DD-PBE0 on HSE06 geometries predicts that the F–B complex (F_C–B_Si) in 4H-carborundum [P63mc, hexagonal] (4H polytype, charge +1, spin 1/2, on the hexagonal site of Si and the quasi-cubic site of C, about C1 symmetry, nucleus: C with 4 Si at 1.88 to 1.89 Å, 4.59 Å from the atom with the most spin) (remark: this charge is never the stable one) has an isotropic ¹³C hyperfine coupling a of 17.9 MHz, an axial ¹³C hyperfine coupling b (A∥ = a + 2b) of 1.30 MHz and a net spin on the atom (in its Voronoi cell) of 0.014 electrons. PBEsol on HSE06 geometries predicts that a Se substitutional (Se_C) in cubic carbon [Fd-3m, cubic] (charge -1, spin 1/2, about Cs symmetry, nucleus: C with 4 C at 1.53 to 1.57 Å, 3.07 Å from the atom with the most spin, mean of 2 alike) (remark: this charge is never the stable one; probably depends on the cell's size) has an isotropic ¹³C hyperfine coupling a of 31.1 MHz, an axial ¹³C hyperfine coupling b (A∥ = a + 2b) of 0.76 MHz and a net spin on the atom (in its Voronoi cell) of 0.010 electrons.